1. single W_Si substitutional defect in the first atomic layer of C54-TiSi2(131) with mixed Si/Ti termination, indexed with a < b < c: rev-vdW-DF2 (remark: this method missed its lab check on pure metals) substitution energy (W taken from solid W, Si returned to solid Si) 2.25 eV, segregation energy (from the like site 4.6 Å deep, negative if this site is favored) 0.26 eV
2. one Ag atom filling a single Si vacancy 5.0 Å beneath the Si/Ti-terminated (210) facet of TiSi, setting with a > c > b: RPBE on rescaled rev-vdW-DF2 geometries (remark: the same calculation in rev-vdW-DF2 missed its lab check on pure metals) substitution energy (Ag taken from solid Ag, Si returned to solid Si) 2.46 eV
3. Sc-terminated ScSi(010) surface with one Sc atom at 2.6 Å depth replaced by Mg, unit-cell axes c < a < b: rev-vdW-DF2 (remark: this method missed its lab check on pure metals; run without spin, though it may be magnetic) substitution energy (Mg taken from solid Mg, Sc returned to solid Sc) 1.75 eV
4. substitutional indium on an hafnium site in a-Hf41Si11N48, average over sites: DFT-r2SCAN (remark: not checked against measurements; a learned potential made the glass) substitution energy (against bulk In and bulk Hf) 3.65 eV